formula; symmetry; system; functional; result
Hf2InC; R3m, rhombohedral; Zr_Hf (site 1 of 2), 1 in 14; HISS; near-Fermi-level density of states (DOS, window half-width ≈ 0.4 eV) 0.211 states/eV per atom
Ca3Zn; Pnma; -; DFT-r2SCAN; near-Fermi-level density of states (DOS, window half-width ≈ 0.4 eV) 0.975 states/eV per atom
TiCo5Al4; P4/mmm, tetragonal; Ti_Al^{0} (next to 5 Al, 8 Co and 1 Ti), 40-atom cell; DFT-PBEsol; "near-Fermi-level density of states (DOS, window half-width ≈ 0.4 eV) 0.646 states/eV per atom; maximum spin magnetic moment on a single atom 0.215 μB"
ScHf3N4; Pm-3m, cubic; -; DFT-HSE06; near-Fermi-level density of states (DOS, window half-width ≈ 0.4 eV) 0.226 states/eV per atom
Nb2Mo3Se10; -; two-dimensional (2D) nanosheet; DFT-r2SCAN; near-Fermi-level density of states (DOS, window half-width ≈ 0.4 eV) 0.336 states/eV per atom
Sc8Pt4Cu2ZnCd; P2/m; -; DFT-HSE06; "near-Fermi-level density of states (DOS, window half-width ≈ 0.4 eV) 0.466 states/eV per atom; ΔH_mix relative to Sc4Pt2CuZn (R-3m) and Sc4Pt2CuCd (R-3m) 0.868 meV/atom"
Ta4W3; R-3m; Zr substituting for Ta (next to 4 Ta and 4 W), 1 in 16; r2SCAN+SOC; near-Fermi-level density of states (DOS, window half-width ≈ 0.4 eV) 0.853 states/eV per atom
Hf2Zr2TiN5; I4mm, tetragonal; Zr_Hf^{0} (site 1 of 2), 50-atom cell; HSE03; near-Fermi-level density of states (DOS, window half-width ≈ 0.4 eV) 0.320 states/eV per atom
Y4Co4Ga; C2/m; neutral Co interstitial, 27-atom cell; optPBE-vdW; near-Fermi-level density of states (DOS, window half-width ≈ 0.4 eV) 1.039 states/eV per atom
Sc3ZrO; Cm, monoclinic; -; vdW-DF; near-Fermi-level density of states (DOS, window half-width ≈ 0.4 eV) 1.119 states/eV per atom
NbWS2Se2; Cm; neutral Cu interstitial, 24-atom cell; optB88-vdW; near-Fermi-level density of states (DOS, window half-width ≈ 0.4 eV) 0.385 states/eV per atom
Pt3SSe3Te2; Cm, monoclinic; Sb_Te (site 2 of 2), 1 in 12; rVV10; near-Fermi-level density of states (DOS, window half-width ≈ 0.4 eV) 0.297 states/eV per atom
Ba2Pt2Al3; C2/m; -; DFT-HSE06; "near-Fermi-level density of states (DOS, window half-width ≈ 0.4 eV) 0.447 states/eV per atom; Hill-averaged shear modulus G_H 31.05 GPa; Young's modulus E in the Hill approximation 80.55 GPa; ω_max(Γ) of the simulation cell 328.4 cm^-1; Hill-averaged Poisson ratio 0.297; isotropic aggregate V_P 3.822 km s⁻¹"
ScNiLiAl; Imm2, orthorhombic; -; optB88-vdW; near-Fermi-level density of states (DOS, window half-width ≈ 0.4 eV) 0.786 states/eV per atom
Ti3Nb2C2N3; I4/mmm, tetragonal; O_N (next to 2 Nb and 4 Ti), 1 in 15; DFT-r2SCAN; near-Fermi-level density of states (DOS, window half-width ≈ 0.4 eV) 0.378 states/eV per atom
Hf4SiN2; Cmcm, orthorhombic; -; SG4; near-Fermi-level density of states (DOS, window half-width ≈ 0.4 eV) 0.369 states/eV per atom